Formula, Symmetry, Case, Theory, Remark, Result
YAG (Y3Al5O12), "Ia-3d, cubic", "point defect Rh_Al, lattice site of multiplicity 16 and Wyckoff letter a, bonded to 6 O, bond lengths averaging 1.92 Å", HSE06, -, "distance from the Rh atom to its nearest neighbour, O (charge -1) 2.08 Å; displacement of the Rh atom from the lattice site (charge -1) 0.00 Å; distance from the Rh atom to its nearest neighbour, O (charge -2) 2.26 Å; displacement of the Rh atom from the lattice site (charge -2) 0.09 Å"
cuprite (Cu2O), -, point defect Rh_Cu, DD-RSH-CAM, this charge state isn't settled, "distance from the Rh atom to its nearest neighbour, O (charge -1) 2.05 Å; displacement of the Rh atom from the lattice site (charge -1) 0.00 Å"
ZrO2, Pca21, Rh on Zr's site, DD-RSH-CAM, -, "distance from the Rh atom to its nearest neighbour, O (charge -4) 2.03 Å; displacement of the Rh atom from the lattice site (charge -4) 1.18 Å; distance from the Rh atom to its nearest neighbour, O (charge -5) 2.01 Å; displacement of the Rh atom from the lattice site (charge -5) 1.29 Å"